Computed values

We ran DFT (r2SCAN) on an O atom (neighbours Zn at 1.93 Å (which has 4 O), In at 2.13 Å (5 O), In at 2.13 Å (5 O), Zn at 2.40 Å (6 O); 2.49 Å from the defect) at an O vacancy holding two H (charge +1; as two H on metals; the missing O was bonded to 1 Ga and 3 Zn; nearest metals Zn at 1.8 Å, Zn at 1.9 Å, Zn at 2.6 Å, Ga at 3.1 Å and In at 3.4 Å) in amorphous InGaZnO4 (remark: a learned potential made the glass; the structure isn't a minimum in HSE06; this form is never the stable one in HSE06) and found that its net s spin on the atom (in its PAW sphere) is 0.003 electrons and its net p spin on the atom (in its PAW sphere) is 0.094 electrons.